crystal; system; functional; remark; result
a-HfO₂ with an OH site density of 6.7 sites/nm²; reaction WCl5 → WCl4* + Cl*, 1.19 nm² surface unit cell; rev-vdW-DF2//r2SCAN+rVV10; "not checked against measurements; one patch of a glass that a learned potential made; other bonds change too"; reaction energy (from the separated reactants to the adsorbed products) -3.05 eV
amorphous Si₃N₄ with surface densities of 4.3 NH₂ and 4.3 NH per nm²; "tetrakis(dimethylamido)hafnium adsorbed on a full inhibitor layer of CF3COOH (bound by CF3COOH + NH2* → C2O2F3* + NH3; 3.4 per nm²), less one molecule per cell,, 1.16 nm² surface unit cell"; transition-state theory on r2SCAN+rVV10; "not checked against measurements; one patch of a glass that a learned potential made; the slab has a lower form; with estimated vibrations"; "Arrhenius activation energy of molecular desorption (250 °C) 0.69 eV; log10 of the prefactor of molecular desorption in s⁻¹ (250 °C) 19.1; log10 of the rate constant of molecular desorption in s⁻¹ (150 °C) 10.9; log10 of the rate constant of molecular desorption in s⁻¹ (250 °C) 12.5"
(101)-oriented α-cristobalite SiO₂ with a single-silanol surface concentration of 4.9 × 10¹⁴ cm⁻²; "C atom (in C6H18HfN3; bonded to 2 H, N and C; one of 2 alike) of the adsorbed product of the step O-Hf(NEtMe)3* + NH3 → O-Hf(NH2)(NEtMe)2* + HNEtMe (earlier: Hf(NEtMe)4 binds at O-H and loses NEtMe as HNEtMe), θ = 0.61 nm⁻²"; PBEsol ΔSCF on r2SCAN+rVV10 geometries; "not checked against measurements; the product may have lower forms"; core-level C 1s binding-energy shift (relative to C bonded to 2 H, N and C in gaseous Hf(NEtMe)4) -0.18 eV
gadolinium-doped wurtzite GaN (8.33% of cation sites); biaxially strained (-2%) (0001) film, single Ga₄₄Gd₄N₄₈ SQS, coherent polarization reversal through the layered hexagonal phase; DFT (PBEsol); -; spontaneous polarization (half the charge switched along c) 135.7 μC/cm²
rutile titanium dioxide; interstitial ruthenium atom; hybrid DFT (HSE06); "a lower state may be missing; less sure for a partly filled d or f shell; the host's gap is unsure; this method missed its lab check"; "transition level above valence band (+5/+4) 1.32 eV; transition level below conduction band (+5/+4) 2.08 eV; transition level above valence band (+2/+1) 3.27 eV; transition level below conduction band (+2/+1) 0.14 eV"
OH-terminated wz-CoO(0001), 5.7 bridge-bonded OH per nm², a model for cobalt's native oxide; "reaction O-H* + Ru(EtCp)2 → O-Ru(EtCp)* + EtCpH (Ru(EtCp)2 = bis(ethylcyclopentadienyl)ruthenium) at a full inhibitor layer of acetylacetone (enol) (bound by Hacac + OH* → C5H7O2* + H2O; 2.8 per nm²), less one molecule per cell,, 1.40 nm² surface unit cell"; r2SCAN+rVV10; "an unconfirmed saddle; other bonds change too"; "reacting H-C distance at the transition state 1.26 Å; reacting Ru-O distance at the transition state 2.33 Å; reacting O-H distance at the transition state 1.38 Å; reacting Ru-C distance at the transition state (shortest of 5) 2.35 Å; reacting Ru-C distance at the transition state (longest of 5) 3.64 Å"
Si₀.₅Ge₀.₅(100)-(2×1):H with one H per dimer atom; "surface Si atom (bonded to H, Si and Ge, and to C of the adsorbate; 0.1 Å above the adsorbate-free surface's top heavy atom) beside reacted AlMe3 (split into C2H6Al (on Ge) and CH3 (on Si)), θ = 0.82 nm⁻²"; PBEsol ΔSCF on r2SCAN+rVV10 geometries; "its lab check passed, but had no case like this; one random arrangement of the alloy; other products may be lower"; "core-level Si 2p3/2 binding energy (from the vacuum level of the adsorbate-free surface, calibrated to one measured line) 104.67 eV; core-level Si 2p3/2 binding-energy shift (relative to the substrate's own line) 0.59 eV"
amorphous In-Ga-Zn oxide (In:Ga:Zn = 2:1:3); "Zn atom (bonded to 4 O; 3.37 Å from the defect) at an O vacancy (charge 0; the missing O was bonded to 2 In, 1 Ga and 1 Zn; nearest metals In at 1.9 Å, In at 2.2 Å, Ga at 2.4 Å, Zn at 3.0 Å and Zn at 3.4 Å)"; LAK on r2SCAN geometries; "such values missed their lab check; a learned potential made the glass; includes a lasting rearrangement of the glass"; quadrupole coupling C_Q of ⁶⁷Zn 21.6 MHz